DFT results

DFT-PBEsol predicts that the solute element In at the (110)-oriented free surface of W (Im-3m) (In incorporated in the step-edge row by replacing one W, In–In spacing 8.2 Å along the step, steps running along [1-11] between 11.6 Å terraces on non-reconstructed vicinal (5 4 -1)) (remark: converged only to about 0.04 eV) has a work function minus that of the bare surface of -0.03 eV.

DFT-PBEsol gives atomic N_ads on the (111) face of Rh (Fm-3m) (N in a mid-terrace hcp site on unreconstructed vicinal (332), coordinated to 3 terrace Rh, close-packed B-type steps (triangular microfacet), terrace width 12.3 Å, one N per 8.0 Å of step) (remark: converged only to about 0.04 eV) a work function minus that of the bare surface of 0.07 eV.

DFT-PBEsol predicts that atomic I_ads on the (100) face of Cu (Fm-3m) (surface: vicinal (9 -1 1) (no reconstruction), step-edge direction: [011], terrace width: 11.4 Å, coverage: 1 I per 7.6 Å of step, adsorption site: step, coordination: 2 Cu (step edge) + 1 Cu (step foot)) (remark: converged only to about 0.04 eV) has a work function minus that of the bare surface of 0.03 eV.

DFT-PBEsol gives the solute element W at the (111)-oriented free surface of Ir (Fm-3m) (unreconstructed stepped (332) surface, 12.5 Å wide terraces, close-packed B steps with triangular microfacets, one first-layer Ir at the terrace center replaced by W every 8.1 Å parallel to the step) (remark: converged only to about 0.04 eV) a work function minus that of the bare surface of 0.12 eV.